Calculated properties

Compound; Symmetry; System; Method; Remark; Result; measured
ordered YSc0.5In0.5N2; Pmm2; N-site P (PN) (next to 3 In, 2 Sc and 1 Y), 1 in 16; GW (G₀W₀@r2SCAN); -; "theoretical widest DOS gap near the Fermi level E_F 1.090 eV; theoretical HOMO-LUMO gap 1.090 eV"; -
RbMnO2; P-1; neutral vacant O site (VO) (site 6 of 6), 24-atom cell; HSE06; "not the ground state; doubtful: the run may have ended in a false, metastable or unconverged electronic or spin state"; "theoretical widest DOS gap near the Fermi level E_F 1.513 eV; theoretical HOMO-LUMO gap 1.513 eV"; -
Si2N2O; Cmc21; W substituting for Si, 1 in 24; HSE06; -; "theoretical widest DOS gap near the Fermi level E_F 2.718 eV; theoretical HOMO-LUMO gap 2.718 eV; total spin moment m_s of the cell 2 μB"; -
Ga4TiO8; P-1; -; PBE0; -; "theoretical widest DOS gap near the Fermi level E_F 4.974 eV; theoretical HOMO-LUMO gap 4.974 eV"; -
congolite (iron chlorine boracite); -; neutral vacant B site (VB) (site 3 of 3), 48-atom cell; r²SCAN; -; "theoretical widest DOS gap near the Fermi level E_F 1.139 eV; theoretical HOMO-LUMO gap 0.000 eV"; -
ordered In0.75Al0.25Sb; Pm; neutral antisite In on the Al sublattice (InAl), 32-atom cell; HSEsol; -; "theoretical widest DOS gap near the Fermi level E_F 0.643 eV; theoretical HOMO-LUMO gap 0.643 eV"; -
LiLa2FeO6; R-3; P substituting for Fe, 1 in 4; HSE06; not the ground state; "theoretical widest DOS gap near the Fermi level E_F 2.747 eV; theoretical HOMO-LUMO gap 2.747 eV; total spin moment m_s of the cell 9 μB; largest local magnetic moment (spin contribution) 2.700 μB"; -
lanthanum yttrium oxide (LaYO3); P-6m2; neutral vacant La site (VLa), 30-atom cell; HSE06; -; "theoretical widest DOS gap near the Fermi level E_F 3.000 eV; theoretical HOMO-LUMO gap 0.000 eV; total spin moment m_s of the cell 3 μB; largest local magnetic moment (spin contribution) 0.328 μB"; -
silicon dioxide (SiO2); Ibam; -; HISS; -; "theoretical widest DOS gap near the Fermi level E_F 8.645 eV; theoretical HOMO-LUMO gap 8.645 eV"; SiO2 (amorphous): band gap 8.8 eV (photoconductivity threshold taken as the gap)
PdSi3P2; P1; Ge substituting for Si (site 6 of 6), 1 in 18; M06-SX; -; "theoretical widest DOS gap near the Fermi level E_F 0.350 eV; theoretical HOMO-LUMO gap 0.350 eV"; -
4H-silicon carbide; -; Si-site Li (LiSi) (site 1 of 2), 1 in 16; DD-RSH-CAM; -; "theoretical widest DOS gap near the Fermi level E_F 1.543 eV; theoretical HOMO-LUMO gap 0.000 eV"; undoped SiC (4H, P63mc): band gap 3.28 eV (300 K)
ordered Rb0.5K0.5PbAs; P3m1; Rb-site Cs (CsRb), 1 in 4; HSE06; -; "theoretical widest DOS gap near the Fermi level E_F 0.659 eV; theoretical HOMO-LUMO gap 0.659 eV"; -
ordered Mg0.5Zn0.5Se; Cm; neutral vacant Zn site (VZn) (site 1 of 3), 24-atom cell; r²SCAN; -; "theoretical widest DOS gap near the Fermi level E_F 1.870 eV; theoretical HOMO-LUMO gap 0.000 eV"; -
magnesium aluminum oxide (MgAl2O4); Cmcm; O-site Se (SeO) (next to 2 Al and 2 Mg), 1 in 40; HSE06; -; "theoretical widest DOS gap near the Fermi level E_F 4.912 eV; theoretical HOMO-LUMO gap 4.912 eV"; -
ordered Pb4SnS2.5Se2.5; P-1; Sn-site In (InSn), 1 in 4; HSE06; -; "theoretical widest DOS gap near the Fermi level E_F 0.341 eV; theoretical HOMO-LUMO gap 0.000 eV"; -
CaGeO3 wollastonite; P-1; Te substituting for Ge (site 2 of 3), 1 in 6; PBEsol; -; "theoretical widest DOS gap near the Fermi level E_F 3.099 eV; theoretical HOMO-LUMO gap 3.099 eV"; -